Formula & Space group & Theory & Theoretical band gap [eV] \\
\hline
trigonal HfTiS4 & P-3m1, trigonal & DFT-HSE06 & 0.88 \\